We ran rev-vdW-DF2 on the reaction Ru(Me-amd)2(CO)2* → Ru(CH3NC(CH3)NCH2)(Me-amd)(CO)2* + H* on Ru(10-11) (Me-amd: N,N'-dimethylacetamidinate) (remark: this method missed its lab check) and found that its activation barrier relative to the adsorbed reactant is 0.35 eV and its transition-state energy relative to the gas-phase reactant is -5.02 eV.
When the reaction AlHI2* → AlHI* + I* on Al-terminated Al3Ta(110) is calculated with RPBE//rev-vdW-DF2, the activation barrier relative to the adsorbed reactant is 0.55 eV and the transition-state energy relative to the gas-phase reactant is -1.17 eV.
We ran rev-vdW-DF2 on dissociation of adsorbed AlHCl into adsorbed AlH and an adsorbed Cl atom on Al-terminated γ-TiAl(110) (remark: this method missed its lab check) and found that its activation barrier relative to the adsorbed reactant is 0.25 eV.
When the dissociation of adsorbed CH3F into adsorbed CH3 and F on Ir(211) is calculated with optB88-vdW//rev-vdW-DF2 (remark: the same calculation in rev-vdW-DF2 missed its lab check), the activation barrier relative to the adsorbed reactant is 1.11 eV and the transition-state energy relative to the gas-phase reactant is 0.72 eV.
When the formation of AlF2* and CH3CH(CH2)CH3* from Al(CH3CH(CH2)CH3)F2* on the RuAl(100) surface terminated by aluminum is calculated with RPBE//rev-vdW-DF2, the activation barrier relative to the adsorbed reactant is 1.32 eV and the transition-state energy relative to the gas-phase reactant is -0.28 eV.
When Si–I bond scission in adsorbed SiI on Mo(110) with a Si precoverage of 16.9 × 10^14 cm⁻² (slab cell with a surface area of 1.12 nm²) is calculated with RPBE//rev-vdW-DF2 (remark: the surface itself rearranges; the barrier may be too high, as the path starts above the reactants' lowest state; the saddle has no imaginary mode on a rigid slab), the activation barrier relative to the adsorbed reactant is 0.49 eV.
We ran optB88-vdW//rev-vdW-DF2 on splitting of chemisorbed AlH2Br into adsorbed AlH2 and a bromine adatom on Al-terminated Al3Ti(110) (remark: the same calculation in rev-vdW-DF2 missed its lab check; the top lies below the separated reactants or products) and found that its activation barrier relative to the adsorbed reactant is 0.21 eV and its transition-state energy relative to the gas-phase reactant is -1.69 eV.
We ran rev-vdW-DF2 on CH3O* → HCHO* + H* on the Si/Ti-terminated C54-TiSi2(131) surface (lattice parameters a < b < c) (remark: this method missed its lab check; the surface itself rearranges; the barrier may be too low, as DFT didn't follow the whole path) and found that its activation barrier relative to the adsorbed reactant is 1.39 eV.
We ran rev-vdW-DF2 on CH2C(C)CH* → CH2CC* + CH* on Ru/Si-terminated RuSi(110) with the CsCl structure (remark: this method missed its lab check) and found that its activation barrier relative to the adsorbed reactant is 0.85 eV.
When the reaction Ta(NH3)Cl5* → Ta(HCl)(NH2)Cl4* on N-terminated ε-TaN(10-11) is calculated with r2SCAN+rVV10//rev-vdW-DF2 (remark: the same calculation in rev-vdW-DF2 missed its lab check; only an estimate, as no saddle converged; the top lies below the separated reactants or products), the activation barrier relative to the adsorbed reactant is 2.14 eV.
When the dissociation of Si(CH3)(OC(CH3)(CHC(CH3)(O)))* into SiOC(CH3)(CHC(CH3)(O))* and CH3* on the Ni(111) surface is calculated with r2SCAN+rVV10//rev-vdW-DF2 (remark: the same calculation in rev-vdW-DF2 missed its lab check), the activation barrier relative to the adsorbed reactant is 1.59 eV.
We ran rev-vdW-DF2 on the reaction PF* → F* + P* on Si-terminated tetragonal MoSi2(112) (remark: this method missed its lab check) and found that its activation barrier relative to the adsorbed reactant is 0.39 eV.
When the reaction Si(CH3)(N(C(CH3)(NCH(CH3)2))(CH(CH3)2))* → iPr-amd* + SiCH3* on Co(0001) (iPr-amd: N,N'-diisopropylacetamidinate) is calculated with rev-vdW-DF2 (remark: this method missed its lab check), the activation barrier relative to the adsorbed reactant is 0.29 eV.
We ran rev-vdW-DF2 on the elementary step RhCl(CO)2* + * → RhCl(CO)* + CO* on Rh(111) (remark: this method missed its lab check) and found that its activation barrier relative to the adsorbed reactant is 0.29 eV and its transition-state energy relative to the gas-phase reactant is -3.29 eV.
When the reaction AlH2(N(CH3)3)* → AlH2* + N(CH3)3* on Al/Ni-terminated NiAl(110) is calculated with rev-vdW-DF2 (remark: this method missed its lab check), the activation barrier relative to the adsorbed reactant is 0.71 eV.
We ran optB88-vdW//rev-vdW-DF2 on CHNH* decomposition to CH* + NH* on an Ni-terminated δ-Ni2Si(100) slab with axes labelled so that b < a < c (remark: the same calculation in rev-vdW-DF2 missed its lab check) and found that its activation barrier relative to the adsorbed reactant is 1.49 eV.
When the reaction Al(C2H5)(MeCp)* → Al(MeCp)* + C2H5* on Al/Sc-terminated Al3Sc(111) is calculated with rev-vdW-DF2 (remark: this method missed its lab check), the activation barrier relative to the adsorbed reactant is 0.60 eV.
When the reaction Pt(cyclo[C(CH2)CHCHCHCH])* → Pt* + cyclo[C(CH2)CHCHCHCH]* on Si-terminated PtSi(011) (axes b < a < c) is calculated with r2SCAN+rVV10//rev-vdW-DF2 (remark: the same calculation in rev-vdW-DF2 missed its lab check; the saddle has no imaginary mode on a rigid slab), the activation barrier relative to the adsorbed reactant is 0.62 eV.
When splitting of chemisorbed CH3C(CH2)N into adsorbed CH2C(CH2)N and a hydrogen adatom on Si-terminated NiSi2(111) is calculated with rev-vdW-DF2 (remark: this method missed its lab check), the activation barrier relative to the adsorbed reactant is 1.01 eV.
When CHCCH(ads) → CHCC(ads) + H(ads) on CoSi2(110) with mixed Co/Si termination is calculated with optB88-vdW//rev-vdW-DF2 (remark: the same calculation in rev-vdW-DF2 missed its lab check), the activation barrier relative to the adsorbed reactant is 0.85 eV.
We ran optB88-vdW//rev-vdW-DF2 on HCN* dissociation into CN* + H* on ScSi(010) (Sc/Si termination, c < a < b setting) (remark: the same calculation in rev-vdW-DF2 missed its lab check; the program warned about an electronic state) and found that its activation barrier relative to the adsorbed reactant is 0.59 eV and its transition-state energy relative to the gas-phase reactant is -1.27 eV.
We ran rev-vdW-DF2 on the reaction AlH(EtCp)* → Al(EtCp)* + H* on Al/Ir-terminated IrAl(110) (remark: this method missed its lab check; DFT didn't follow the whole path) and found that its activation barrier relative to the adsorbed reactant is 0.65 eV.